Computed values

formula  system  functional  remark  quadrupole coupling C_Q of ¹⁷O [MHz]
melt-quenched amorphous InGaZnO4 (quench rate 3 K/ps)  O atom (bonded to 2 In and 2 Ga; 3.04 Å from the defect) at interstitial H (charge -1; as a hydroxyl; nearest metals Ga at 2.4 Å, Ga at 2.4 Å, In at 2.6 Å, In at 2.7 Å and In at 2.9 Å)  HSE06 on r²SCAN geometries  such values missed their lab check; a learned potential made the glass; metals trap two of the electrons, and in HSE06 such forms are almost never as stable as charge +1  2.15